Computed values

Crystal, Space group, Case, Theory, Remark, Result
pristine molybdenum (110) substrate, -, "surface Mo atom (bonded to 10 Mo, and to C of the adsorbate; level with the adsorbate-free surface's top heavy atom) beside intact adsorbed Pt(MeCp)Me3, coverage 0.89 per nm²", r2SCAN ΔSCF on r2SCAN+rVV10 geometries, "its lab check passed, but had no case like this; partly dissociated, with a bond stretched by over 18%", Mo 3d5/2 core-level binding energy relative to EF (calibrated against one experimental peak) 227.73 eV; EB(Mo 3d5/2) − EB(substrate Mo 3d5/2) -0.17 eV; Mo 3d5/2 initial-state shift vs. the substrate line -0.09 eV; final-state contribution to the Mo 3d5/2 core-level shift relative to the substrate peak -0.08 eV
N at the Ta-terminated Cu(111)/B1-TaN(111) coincidence interface, -, "one solute atom per 0.72 nm², matched at 13:9 surface cells, rotated by 13.9°, TaN strained by -2.3% and -2.3%", r²SCAN, "this method missed its lab check; an idealized interface, with no sites tried inside the TaN; the partner has distorted; the conductor would break within itself first", "effect of solute on work of separation, per solute atom, Rice-Wang (positive = cohesion-enhancing, negative = embrittling), Cu-side fracture surface carrying the solute 2.13 eV; ΔW_sep per unit area, solute staying with the Cu slab on separation 0.47 J m⁻²"
wurtzite cadmium sulfide, P6_3mc, "point defect Ag(i), with the pure elements as reservoirs", r2SCAN+rVV10 with HSE06 band edges, a lower state may be missing; not checked against measurements, defect formation energy with EF halfway between the VBM and CBM 0.76 eV; q minimizing the formation energy E_f(q) at EF = Eg/2 above the VBM 1 e
"(-111) surface of monoclinic HfO2, originally clean, then Br-substituted (O replaced by 2 Br, 0.8 per nm²)", -, "recoil ejection of HfBr2 from the surface, kick along the outward normal to the group HfBr2 as a whole with ligands that it shared with its neighbours, which has 5 Hf-O and 3 Br-Hf bonds to the surface and whose Hf lies 1.98 Å below the highest atom, 1.31 nm² cell at 0 K, one trajectory after a recoil of 18.18 eV, the departing fragment being the kicked atoms with any ligands that hung on them, less any that have broken away", r2SCAN molecular dynamics, -, out-of-plane kinetic energy of the departing fragment at 16.56 fs 16.11 eV; out-of-plane kinetic energy of the departing fragment at 34.43 fs 12.70 eV; out-of-plane kinetic energy of the departing fragment at 55.43 fs 9.72 eV; out-of-plane kinetic energy of the departing fragment at 76.43 fs 7.69 eV; out-of-plane kinetic energy of the departing fragment at 103.42 fs 5.61 eV; out-of-plane kinetic energy of the departing fragment at 133.42 fs 3.46 eV
hexagonal lanthanum oxide, -, "point defect Zn(La), charge 0, spin 1/2, about Cs symmetry, nucleus: O with 4 La at 2.38 to 2.46 Å, 2.97 Å from the atom with the most spin, mean of 2 alike", HSE, "a lower, rearranged state exists", ¹⁷O principal hyperfine coupling constant (smallest in magnitude) 1.26 MHz; intermediate-magnitude principal value of the ¹⁷O hyperfine tensor 1.36 MHz; oxygen-17 hyperfine interaction tensor eigenvalue farthest from zero -9.63 MHz; core contribution to the ¹⁷O Fermi contact term 2.93 MHz
vapor-phase protolysis MoO2I2 + HN(CH3)2 -> MoO2(N(CH3)2)I + HI, -, -, PW6B95-D3(BJ)//ωB97X-D3(BJ), the same calculation in ωB97M-V missed its lab check on activation energies, "Δ‡H at 298 K (singlet PES, referenced to separated reactants) 36.0 kJ mol⁻¹"
SiO2/Si(001) interface, -, "added Sb atom (bonded to 3 Si at 2.57 to 2.63 Å; 0.3 Å into the Si from the interface) at a Si dangling bond (backed by three Si, a model of the Pb1 centre) with Sb in place of the Si (charge 0; 0.3 Å into the Si from the interface) in a stack", HSE06 ΔSCF, atoms' shifts narrowly missed their lab check; one small model of the interface, "difference of the Sb 3d binding energy from that of gaseous SbH3 (the solid's counted from the valence band maximum of Si, and the gas's from the vacuum level) -8.07 eV"
α-cristobalite SiO2(101) with 4.9 single silanols per nm², -, "band of the bend of CH bonded to two C and Hf (the 5th highest in wavenumber of 6 such; 4 modes per cell) at the reacting site after the step O-H* + HfCp2Me2 → O-Hf(C5H5)2Me* + CH4, 1.6 nm² cell", r2SCAN+rVV10, such values missed their lab check in r2SCAN+rVV10; the product may have lower forms, "lowest harmonic normal-mode frequency within the band 912 cm-1; harmonic wavenumber of the highest mode in the band 941 cm-1; ν̃_harm (E ⊥ surface) 931 cm-1; band position (harmonic, electric vector parallel to the surface) 926 cm-1"
"O monovacancy near the interface of Al2O3-capped, Ga-terminated GaAs(001)", -, "0.1 Å into the amorphous Al2O3 from interface 2, the lower cation-terminated (001) face of GaAs against Al2O3, at a site bonded to 1 Al + 2 Ga", HISS, one site in one model; one charge is only metastable; the same calculation in HSE06 missed its lab check, +1/0 trap level above the GaAs valence band edge -0.12 eV; 0/-1 trap level above the GaAs valence band edge 2.07 eV; -1/-2 trap level above the GaAs valence band edge 1.81 eV
clean (11-20)-oriented AlN surface, -, "reaction Si2H6(g) → SiH3* + SiH3* (dissociative adsorption; SiH3 goes to the N atom and SiH3 to the Al atom) at two bonded surface atoms (bare Al and bare N), 1.07 nm² cell", HSE06-D3(BJ)//r2SCAN+rVV10, "its k-points omit Γ, so the gap may be too wide", calculated pre-reaction bandgap of the thin slab with surface states included 4.75 eV; highest occupied level of the slab relative to the vacuum level before the reaction -6.55 eV; pre-reaction slab LUMO (vs. vacuum) -1.80 eV; calculated transition-state bandgap of the thin slab with surface states included 3.77 eV; calculated energy gap of the thin slab including surface states with the products bound to the surface 3.93 eV
wurtzite gallium nitride, -, "Ca(Ga)-Mn(Ga) associate, net spin 3 μB at charge 0 and 4 μB at charge -1", DD-r2SCAN, such values missed their lab check, "vertical emission energy for radiative electron capture at charge state 0 1.48 eV; vertical optical transition energy for electron ionization at q = -1 2.80 eV; Eem for hole capture at q = -1 (vertical, if radiative) 0.89 eV; vertical photoionization energy for hole emission from charge state 0 2.21 eV"
β-gallium oxide, -, "N(O)-S(O) associate, in its lowest form at each charge", DD-r2SCAN, not checked against measurements, "lowest principal value of the elastic dipole tensor for q = +1, EF = E_VBM (positive = expansive) 6.2 eV; middle principal elastic dipole moment at charge +1, Fermi level at VBM (sign convention: positive expands the crystal) 18.4 eV; largest principal elastic dipole component, q = +1, Fermi level referenced to and set at the VBM (positive sign for lattice dilation) 18.9 eV"